DFT results

Compound & Case & Theory & Remark & Result \\
\hline
free-standing (110) slab of monoclinic (P21/c) HfO$_2$ with 12 cation layers & without adsorbed species & one-shot HSE06 on r²SCAN+rVV10 orbitals and geometries & not checked against measurements & surface energy per unit area (mean of both faces) 1.52 J m⁻²; energy above the bulk monoclinic (P21/c) polymorph 298.7 meV per cation \\
free-standing (111) slab of monoclinic (P21/c) ZrO$_2$ with 5 cation layers & with 1 × (3 O → 2 N) substitution on each surface per 49 Å² cell & r²SCAN on r²SCAN+rVV10 geometries & not checked against measurements & surface energy per unit area (mean of both faces, relative to the crystal and free NH3 and H2O at 0 K) 2.99 J m⁻²; energy measured from bulk monoclinic (P21/c) and reservoirs of free NH$_3$ and H$_2$O at 0 K 922.3 meV per cation; formation energy from the clean slab per 2 N substituted for 3 O (NH$_3$ consumed, H$_2$O released, negative if exothermic) 5.089 eV; vacuum-level difference ΔE$_{vac}$ between the two sides (absolute value) 0.00 eV \\